Simulation summary

We ran r2SCAN+rVV10 on the etch step (*Ge)GeF3 + HF(g) + HF(g) → *GeH + GeF4(g) + HF(g) (HF breaking the last Ge-Ge back bond, with a second HF as the proton's relay; once the site has reacted with 2 HF) on H-terminated Ge(111) (one H per surface Ge atom) (A_cell = 1.25 nm²) and found that its ZPE correction to the coadsorption energy of both molecules before reaction is 0.16 eV.
We ran r2SCAN+rVV10 on the etch step *Zr + *OH + HF(g) + NH3(g) → *Zr-F + H2O(g) + NH3(g) (HF turning OH into H2O, with NH3 as the proton's relay) on hydroxylated monoclinic ZrO2(-111), with 2.3 terminal OH, 2.3 bridging OH and 2.3 H2O per nm² (1.33 nm² cell) and found that its ZPE correction to the coadsorption energy of both molecules before reaction is 0.17 eV and its zero-point correction ΔE_ZPE to the energy of reaction from isolated reactants to isolated products is -0.01 eV.